compound; space group; case; method; remark; energy of formation [eV]
Pt3TeS2Se3; P3m1; neutral Se vacancy (site 3 of 3), 36-atom cell, from the pure elements; r2SCAN+D3(BJ); -; 2.05
ordered Ta0.5Nb1.5CN; P-6m2, No. 187; neutral vacancy on the niobium sublattice (V_Nb) (next to 3 C and 3 N), 32-atom simulation cell, with respect to the elemental phases; mBEEF; doubtful: it includes the strain energy of another functional's geometry; 3.20
LaNi3Cu; Imma, No. 74; neutral vacancy on the nickel sublattice (V_Ni) (6-fold site), 30-atom simulation cell, with respect to the elemental phases; MS-PBEl; doubtful: it includes the strain energy of another functional's geometry; 0.94
La2Rh3ZnP4; P-4m2; neutral P vacancy (site 2 of 3), 30-atom cell, from the pure elements; MS-B86bl; doubtful: it includes the strain energy of another functional's geometry; 1.88
Sr3NiAl3Ge2; P31m, No. 157; neutral aluminum interstitial (Al_i), 27-atom simulation cell, with respect to the elemental phases; rev-vdW-DF2; -; 0.18
Pb5CdSe3Te3; Pmm2, No. 25; neutral tellurium-on-lead antisite (Te_Pb) (site 1 of 5), 24-atom simulation cell, with respect to the elemental phases; r2SCAN; -; 2.45
GaAl2N3; C2/m; neutral N vacancy (site 1 of 4), 48-atom cell, from the pure elements; r2SCAN+D4; doubtful: it includes the strain energy of another functional's geometry; 5.49
LiAuP2; Cc; neutral Au vacancy, 32-atom cell, from the pure elements; PET-MAD-S 1.6 (machine-learned potential); -; 1.29
ordered W0.25Mo0.75STe; Cm, No. 8; neutral tungsten-on-tellurium antisite (W_Te) (site 1 of 4), 24-atom simulation cell, with respect to the elemental phases; LAK; doubtful: it includes the strain energy of another functional's geometry; 4.10
Hf3Ti7Ga3Sb3; P-62m, No. 189; neutral hafnium-on-gallium antisite (Hf_Ga), 32-atom simulation cell, with respect to the elemental phases; r2SCAN+SOC; doubtful: it includes the strain energy of another functional's geometry; 2.55
ordered W0.1875Mo0.8125; Amm2, No. 38; neutral molybdenum-on-tungsten antisite (Mo_W) (next to 7 Mo and 1 W), 32-atom host supercell, Mo-rich regime; LDA; doubtful: it includes the strain energy of another functional's geometry; 0.07
Y2PdGa7; P4mm, No. 99; neutral vacancy on the gallium sublattice (V_Ga) (site 5 of 5), 30-atom simulation cell, with respect to the elemental phases; HSE06; doubtful: it includes the strain energy of another functional's geometry; -0.12
ordered SnS1.75Te0.25; Pm, No. 6; neutral tin-on-sulfur antisite (Sn_S) (site 4 of 7), 24-atom simulation cell, with respect to the elemental phases; r2SCAN+D3(BJ); -; 1.99
ScZr4Ni5Sn5; R3m, No. 160; neutral zirconium-on-tin antisite (Zr_Sn) (site 3 of 5), 45-atom simulation cell, with respect to the elemental phases; HSE06; doubtful: it includes the strain energy of another functional's geometry; 3.37
ordered LaCd0.5Zn0.5AsO; P-4m2, No. 115; neutral vacancy on the zinc sublattice (V_Zn), 32-atom simulation cell, with respect to the elemental phases; MACE-MPA-0+D3(BJ) (machine-learned potential); -; 1.09
NbW2MoB4; Amm2, No. 38; neutral vacancy on the tungsten sublattice (V_W), 24-atom simulation cell, with respect to the elemental phases; LDA; doubtful: it includes the strain energy of another functional's geometry; 2.68
Ag2Cu3Al8; Cmmm; neutral Al vacancy (10-fold site), 26-atom cell, from the pure elements; r2SCAN; -; 1.33
La8AgGa2; P-1, No. 2; neutral gallium interstitial (Ga_i), 33-atom simulation cell, with respect to the elemental phases; LDA; doubtful: it includes the strain energy of another functional's geometry; -0.46
SrRhF6; R-3m, No. 166; neutral hydrogen in an interstitial position (H_i), 24-atom simulation cell, with respect to the elemental phases; PBEsol; -; -0.58
Y4SiPTe2; P2/m, No. 10; neutral carbon in an interstitial position (C_i), 32-atom simulation cell, with respect to the elemental phases; PBEsol; -; 1.69
ordered Ga0.125Al0.875As0.5Sb0.5; R3m, No. 160; neutral aluminum-on-arsenic antisite (Al_As) (site 4 of 4), 48-atom simulation cell, with respect to the elemental phases; r2SCAN; doubtful: it includes the strain energy of another functional's geometry; 3.60
Mg2TiSn; P4/mmm, No. 123; neutral titanium-on-magnesium antisite (Ti_Mg), 32-atom simulation cell, with respect to the elemental phases; OFR2; doubtful: it includes the strain energy of another functional's geometry; 0.00
Ti2MoRh9; P4/mmm, No. 123; neutral vacancy on the rhodium sublattice (V_Rh) (site 3 of 4), 48-atom simulation cell, with respect to the elemental phases; r2SCAN; -; 2.85
Y3N2; R-3m, No. 166; neutral nitrogen interstitial (N_i), 35-atom host supercell, N-rich regime; r2SCAN+SOC; -; -3.38
ordered CdSnAs0.5Sb1.5; C2, No. 5; neutral arsenic-on-tin antisite (As_Sn), 32-atom simulation cell, with respect to the elemental phases; PET-OMat-S (machine-learned potential); -; 0.81
Al6P3AsSb2; P3m1, No. 156; neutral phosphorus-on-aluminum antisite (P_Al) (site 1 of 6), 48-atom simulation cell, with respect to the elemental phases; HSE06; -; 1.84
CuIn5Se8; C2; neutral Li interstitial, 28-atom cell, from the pure elements; r2SCAN; doubtful: it includes the strain energy of another functional's geometry; -0.30
Nb2WSe2Te4; P3m1, No. 156; neutral vacancy on the niobium sublattice (V_Nb) (site 1 of 2), 36-atom simulation cell, with respect to the elemental phases; LDA; doubtful: it includes the strain energy of another functional's geometry; 2.31
V6PtNi; Pm-3, No. 200; neutral nickel-on-platinum antisite (Ni_Pt), 32-atom simulation cell, with respect to the elemental phases; vdW-DF2; doubtful: it includes the strain energy of another functional's geometry; 0.38
SrPt4B; P6/mmm; neutral Pt vacancy (13-fold site), 36-atom cell, from the pure elements; r2SCAN; -; 1.74
RuPt4Pd; P4/mmm, No. 123; neutral vacancy on the palladium sublattice (V_Pd), 54-atom simulation cell, with respect to the elemental phases; PET-OMAD-S (machine-learned potential); -; 1.31
LaNiGa; P63/mmc; neutral Ga vacancy, 24-atom cell, from the pure elements; r2SCAN+rVV10; -; 1.88